{"formula": "monoclinic Cs2HOCl", "sg": "#11", "case": "(010) surface, 9.3 Å film", "xc": "revTPSS", "remark": "doubtful: it includes the strain energy of another functional's geometry", "specific surface energy [J m⁻²]": 0.13}
{"formula": "trigonal ordered Hf0.25Zr0.5Ti0.25N", "sg": "#156", "case": "(11-20) surface, 4.6 Å film", "xc": "DFT-HSE06", "remark": "doubtful: it includes the strain energy of another functional's geometry", "specific surface energy [J m⁻²]": 2.54}
{"formula": "rhombohedral Co4NiCu2", "sg": "#166", "case": "(11-20) surface, 6.2 Å film", "xc": "DFT-r2SCAN", "remark": "doubtful: it includes the strain energy of another functional's geometry", "specific surface energy [J m⁻²]": 2.34}
{"formula": "orthorhombic calcium dioxide (CaO2)", "sg": "#33", "case": "(100) surface, 14.0 Å film", "xc": "MACE-MPA-0 (machine-learned potential)", "specific surface energy [J m⁻²]": 1.30}
{"formula": "hexagonal MgZnGa", "sg": "#187", "case": "(11-20) surface, 8.7 Å film", "xc": "PBEsol+D3(BJ)", "remark": "doubtful: it includes the strain energy of another functional's geometry", "specific surface energy [J m⁻²]": 1.36}
{"formula": "tetragonal CoPt4Ni", "sg": "#123", "case": "(110) surface, 3.8 Å film", "xc": "DFT-HSE06", "remark": "doubtful: it includes the strain energy of another functional's geometry", "specific surface energy [J m⁻²]": 2.16}
{"formula": "cubic NbRhCoGa", "sg": "#216", "case": "(110) surface, 10.7 Å film", "xc": "BEEF-vdW", "remark": "doubtful: it includes the strain energy of another functional's geometry", "specific surface energy [J m⁻²]": 1.78}
{"formula": "orthorhombic Zr2ZnAl", "sg": "#38", "case": "(010) surface, 10.1 Å film", "xc": "BEEF-vdW", "remark": "doubtful: it includes the strain energy of another functional's geometry", "specific surface energy [J m⁻²]": 1.78}
{"formula": "orthorhombic Sc5BiTe4", "sg": "#71", "case": "(010) surface, 8.8 Å film", "xc": "DFT-r2SCAN", "specific surface energy [J m⁻²]": 0.39}
{"formula": "Co3PtNi3", "sg": "P63/m", "case": "(0001) surface, 4.1 Å film", "xc": "DFT-r2SCAN", "specific surface energy [J m⁻²]": 1.99}
{"formula": "Co2Ag3Cu", "sg": "P3m1", "case": "(11-20) surface, 5.4 Å film", "xc": "DFT-r2SCAN", "specific surface energy [J m⁻²]": 1.20}
{"formula": "orthorhombic YAsO", "sg": "#44", "case": "(100) surface, 7.8 Å film", "xc": "DFT-r2SCAN", "specific surface energy [J m⁻²]": 0.85}